First-principles data

LaFeGe (#2) / DFT-r2SCAN / largest local moment 2.42 μB / magnetisation μ_0M 0.00 T / magnitude of the spin polarization at the Fermi level 0.00 % / lowest energy among non-FM spin configurations, referenced to FM -7 meV per magnetic atom
Ba16Mn7GeO32 (#12) / r2SCAN+U (remark: the magnetic order is undecided) / largest local moment 2.63 μB / magnetisation μ_0M 0.04 T / lowest energy among non-FM spin configurations, referenced to FM -23 meV per magnetic atom
Pt31RhS32 (#71) / DFT-r2SCAN / largest local moment 0.57 μB / magnetisation μ_0M 0.00 T / lowest energy among non-FM spin configurations, referenced to FM -4 meV per magnetic atom
WSi15F64 (#215) / rev-vdW-DF2 (remark: the magnetic order is undecided) / largest local moment 0.80 μB / magnetisation μ_0M 0.02 T
Mn24Al5 (#217) / DFT-r2SCAN / largest local moment 3.40 μB / magnetisation μ_0M 0.00 T / magnitude of the spin polarization at the Fermi level 0.00 %
LiCa7(O2)8 (#1) / r2SCAN0 (remark: the magnetic order is undecided) / largest local moment 0.31 μB / magnetisation μ_0M 0.04 T / lowest energy among non-FM spin configurations, referenced to FM 0.0 meV per magnetic atom
Cd2Ru3O8 (#12) / DFT-r2SCAN / largest local moment 1.20 μB / magnetisation μ_0M 0.00 T
Ca7Mg24NiO32 (#69) / r2SCAN0 (remark: the magnetic order is undecided) / largest local moment 1.75 μB / magnetisation μ_0M 0.04 T